DFT results

crystal	space group	method	remark	result
Mn$_2$CoGe$_5$	P-4n2, #118	r2SCAN	-	calculated density 7.63 g cm⁻³; E$_{hull}$ (compound itself excluded from the hull) 199 meV atom⁻¹; E$_{coh}$ 3.75 eV atom⁻¹; total DOS at the Fermi energy 0.24 per eV per atom
Cu$_8$Ga$_7$RuO$_{16}$	P1, #1	r2SCAN	the magnetic order is undecided	largest atomic magnetic moment 0.49 μB; spontaneous magnetization 0.03 T; energy gain of the FM state over the most stable alternative spin configuration 1 meV per magnetic atom
AgCdAlTe$_3$	I-42d, #122	r2SCAN+rVV10	-	calculated density 5.51 g cm⁻³; E$_{hull}$ (compound itself excluded from the hull) 6 meV atom⁻¹; E$_{coh}$ 3.06 eV atom⁻¹
SrNi$_2$Si(001) surface	Pmmn, #59	RPBE	on (001), next to Ni, Si and Sr	RPBE activation energy for N$_2$* dissociation 2.50 eV; activation barrier E$_a$ for dissociating gaseous N$_2$ on the surface, calculated with the RPBE functional 2.18 eV; E$_{ads}$(dissociated N$_2$, adjacent fragments, RPBE) 0.84 eV; RPBE transition-state energy for N$_2$ dissociation 2.182 eV
Sc$_3$Se(023) surface	Cmcm, #63	r2SCAN	-	vacuum work function 3.46 eV
Pr$_2$Cu$_5$Al$_5$	Pmmm, #47	r2SCAN	-	formation energy from the elements -0.36 eV atom⁻¹
lanthanum beryllate	C2/c, #15	HSE06	-	calculated direct gap E$_g$^dir 5.70 eV
Ba2Nb5O9	P4/mmm	PBEsol	-	net magnetic moment μ 0.00 μB/atom